gaseous SnH3(NEt2)⁻ (doublet, anion of: (diethylamido)trihydridotin) was studied in ωB97X-D3(BJ) (remark: the ion is at best metastable), where its widest H–Sn–N angle equals 166 °.